First-principles data

Task: estimate the rVV10 result for a 2D sheet of SnMgO2 (space group Aem2, orthorhombic) (1-layer).
Answer: calculated band gap 1.89 eV

Task: estimate the DFT (r2SCAN) result for Cd3Se2S (space group Imm2, orthorhombic) (remark: doubtful: it includes the strain energy of another functional's geometry).
Answer: formation energy -0.76 eV atom⁻¹

Q: What does PET-OMat-S (machine-learned potential) give for a V_{Ga}^{0} center (site 1 of 2) in defect chalcopyrite ZnGa2Te4 (space group I-4, tetragonal) (pure-element reservoirs, 35-atom supercell)?
A: The ΔEf is 2.58 eV.

Task: estimate the hybrid DFT (HSE06) result for the (100) surface plane of Al3As2Sb (space group I-4m2, tetragonal) (thickness t = 8.3 Å).
Answer: ionization energy 5.44 eV

Task: estimate the DFT (PBE) result for the (10-10) surface of wurtzite AlP (space group P63mc) (13.4 Å film) (remark: doubtful: it includes the strain energy of another functional's geometry).
Answer: surface energy per unit area 0.79 J m⁻²

Experiment gives the (111) surface of Rh (Fm-3m) a work function of 5.2 eV (single crystal, (111) face).
Task: estimate the DFT (PBEsol) result for the (111) surface of Rh (space group Fm-3m) (6.5 Å film).
Answer: vacuum work function 5.21 eV

Q: What does PET-MAD-S 1.6 (machine-learned potential) give for Hf5Al2C3 (space group R-3m, rhombohedral)?
A: The C44 is 121.9 GPa and the Poisson's ratio (Voigt–Reuss–Hill average) is 0.182.

Q: What does DFT (PBEsol) give for the (10-10) surface plane of RhCo (space group R-3m, rhombohedral) (thickness t = 6.1 Å)?
A: The D(E) averaged from about 0.2 eV below to about 0.2 eV above EF is 1.641 states/eV per atom, the electron spin polarization in an energy window around EF is -31.56 % and the largest atomic spin magnetic moment is 2.050 μB.